First-principles data

formula; symmetry; experiment; method; bulk modulus [GPa]
CdHgV₂O₇; C2; -; SevenNet-l3i5 (machine-learned potential); 72
diamond-cubic Ge; Fd-3m; bulk modulus = 77.8 GPa (single crystal, 298 K, from single-crystal stiffnesses); DFT-PBE; 60
PbZnI4; P3m1; -; PET-OMat-S+D3(BJ) (machine-learned potential); 16
KI; Pm-3m; bulk modulus = 10.1 GPa (CsCl structure, high-pressure phase, equation-of-state fit extrapolated to zero pressure, high-pressure X-ray diffraction); DFT-PBE; 12
Zr₂WAlN₄; Cm; -; PET-OMAD-S (machine-learned potential); 242
Pt2Ni2GeSi3; Pm; -; PET-OMat-S (machine-learned potential); 160
Al₂TeSe; R3m; -; DFT (LDA); 29
MnFeCo; I4mm; -; MEAM (force field); 175
Ta₃Nb; Fm-3m; -; DFT-PBE; 197
HfNbN₂; P4/mmm; -; DFT-PBE; 287
Ca₂ZrTiO₆; P4/mmm; -; rigid-ion Morse (force field); 181
TaMo₂CrN₄; P3m1; -; MACE-MPA-0 (machine-learned potential); 357